{"formula": "monoclinic Ba₂Al₂S₅ (010) surface", "sg": "C2/c", "case": "outermost layer S, subsurface 2 S", "xc": "r2SCAN+rVV10", "energy of occupied surface states above the valence band maximum [eV]": 0.45, "average surface stress (f_xx + f_yy)/2 (positive in tension) [N/m]": 0.1}
{"formula": "monoclinic KMo₂O₂Cl₇ (110) surface", "sg": "C2/c", "case": "outermost layer O (out of OCl), subsurface Cl (out of OCl) and Mo", "xc": "r2SCAN+U+rVV10", "average surface stress (f_xx + f_yy)/2 (positive in tension) [N/m]": 0.0}